First-principles data

| Crystal | Case | Method | Remark | Thermodynamic charge-state transition energy (+1/0) from the valence band top of Si0.75Ge0.25 [eV] | CTL (+1/0) depth below the Si0.75Ge0.25 CBM [eV] | (+1/0) charge transition level above the a-SiO2 VBM [eV] | E_CBM(a-SiO2) − ε(+1/0) [eV] | Thermodynamic charge-state transition energy (0/-1) from the valence band top of Si0.75Ge0.25 [eV] | CTL (0/-1) depth below the Si0.75Ge0.25 CBM [eV] |
|---|---|---|---|---|---|---|---|---|---|
| H_i near the SiO2/Si-strained Si0.75Ge0.25(110) interface | depth of 1.3 Å in amorphous SiO2 from interface 1, 1 O neighbor(s) in charge state +1, 1 Si neighbor(s) in charge state -1 | HSE06 hybrid DFT | one site in one model; a metastable level; its rebonding leaves an atom further out short of a bond; this method missed its lab check | 0.67 | 0.23 | 4.48 | 2.99 | 0.26 | 0.63 |